Calculated properties

Crystal, Case, Functional, Remark, Result
amorphous In-Ga oxide (In:Ga = 3:1), "O atom (neighbours Ga at 1.82 Å (which has 4 O), In at 2.08 Å (5 O), In at 2.13 Å (5 O); 2.39 Å from the defect) at an O vacancy (charge +2; the missing O was bonded to 4 In; nearest metals In at 2.4 Å, In at 2.5 Å, In at 2.6 Å, In at 3.1 Å and In at 3.2 Å)", LAK ΔSCF on r²SCAN geometries, "not checked against measurements; a learned potential made the glass; includes a lasting rearrangement of the glass; without the cell's charged background, about 0.2 eV higher per unit of positive charge", O 1s core-level shift (CLS) from the mean O binding energy in the pristine film 0.35 eV
amorphous InGaZnO4 cooled from the melt at 270 K/ps, "O atom (of a hydroxyl; neighbours In at 2.12 Å (which has 5 O), Zn at 2.17 Å (5 O), In at 2.37 Å (6 O); H at 0.973 Å; 0.97 Å from the defect) at interstitial H (charge +1; as a hydroxyl; nearest metals Ga at 2.6 Å, Zn at 2.7 Å, In at 2.7 Å, In at 3.0 Å and In at 3.0 Å)", LAK ΔSCF on r²SCAN geometries, "a learned potential made the glass; includes a lasting rearrangement of the glass; without the cell's charged background, about 0.2 eV higher per unit of positive charge", O 1s core-level shift (CLS) from the mean O binding energy in the pristine film 1.77 eV
a-In–Ga–Zn–O with cation ratio In:Ga:Zn = 10:1:1, "O atom (neighbours Ga at 1.88 Å (which has 4 O), In at 2.19 Å (6 O), In at 2.21 Å (5 O), In at 2.43 Å (5 O); 3.59 Å from the defect) at interstitial H (charge -1; as H on metal; nearest metals In at 1.9 Å, In at 2.2 Å, In at 2.5 Å, In at 3.4 Å and In at 3.6 Å)", HSE06 ΔSCF on r²SCAN geometries, "not checked against measurements; a learned potential made the glass; usually not the lowest form at this charge; includes a lasting rearrangement of the glass; without the cell's charged background, about 0.2 eV higher per unit of positive charge", O 1s core-level shift (CLS) from the mean O binding energy in the pristine film 0.02 eV
SiO2/Si(001) (model 4), O atom (bonded to 3 Si at 1.74 to 1.83 Å; 1.8 Å from the defect's centre; 6.1 Å into the amorphous SiO2 from the interface) at a Si dangling bond (backed by three O) (charge +1; 4.3 Å into the amorphous SiO2 from the interface) in a stack, PBEsol ΔSCF on HSE06 geometries, atoms' shifts narrowly missed their lab check; one small model of the interface; a final state kept from drawing electrons into an empty level, "O 1s core-level shift relative to the same atom in the defect-free structure 2.78 eV; initial-state part of the defect-induced O 1s BE shift (same atom, with vs. without the defect) 3.18 eV; final-state contribution to the O 1s core-level shift relative to the same atom without the defect -0.40 eV"
p(2×2) asymmetric-dimer reconstruction of clean Si(100), "O atom (bonded to C; 4.1 Å above the adsorbate-free surface's top heavy atom) of intact adsorbed Mo(CO)6, surface concentration Γ = 0.85 nm⁻²", HSE06 ΔSCF on r²SCAN+rVV10 geometries, "not checked against measurements; at best metastable, as a reacted form is lower; less sure, as electrons probably drifted into a level that the hole pulls down", core-level O 1s binding-energy shift (relative to O bonded to C in gaseous hexacarbonylmolybdenum) -0.78 eV
a-In–Ga–Zn–O with cation ratio In:Ga:Zn = 1:2:1, "O atom (of a hydroxyl; neighbours Ga at 2.15 Å (which has 5 O), In at 2.19 Å (6 O), In at 2.27 Å (3 O); H at 0.969 Å; 0.97 Å from the defect) at interstitial H (charge -1; as a hydroxyl; nearest metals In at 2.6 Å, Ga at 2.6 Å, In at 2.6 Å, Ga at 2.9 Å and Ga at 3.3 Å)", HSE06 ΔSCF on r²SCAN geometries, "a learned potential made the glass; metals trap two of the electrons, and in HSE06 such forms are almost never as stable as charge +1; includes a lasting rearrangement of the glass; without the cell's charged background, about 0.2 eV higher per unit of positive charge", O 1s core-level shift (CLS) from the mean O binding energy in the pristine film 1.46 eV
low-cristobalite SiO2 (101) facet terminated by single silanols at 4.9/nm², "O atom (in C8H21HfN2O; bonded to H and Hf; accepting an H bond from O) of the adsorbed product of the step O-Hf(NEt2)3* + H2O → O-Hf(NEt2)2(OH)* + HNEt2 (earlier: Hf(NEt2)4 binds at O-H and loses NEt2 as HNEt2), surface concentration Γ = 0.61 nm⁻²", HSE06 ΔSCF on r²SCAN+rVV10 geometries, not checked against measurements; the product may have lower forms, "O 1s XPS peak shift in binding energy, referenced to O with 2 bonded H neighbours in H2O vapour -2.86 eV"
"hydroxylated monoclinic HfO2(-111), with 2.3 terminal OH and 2.3 bridging OH per nm²", "O atom (in HMoO3; bonded to Mo, and to Hf of the surface; one of 2 alike) of the adsorbed product of the step O-MoO2Cl* + H2O → O-MoO2(OH)* + HCl (earlier: MoO2Cl2 binds at O-H and loses Cl as HCl), coverage 0.76 per nm²", PBEsol ΔSCF on r²SCAN+rVV10 geometries, not checked against measurements; the product may have lower forms, O 1s core-level shift with respect to Mo-bound O in gaseous MoO2Cl2 -2.51 eV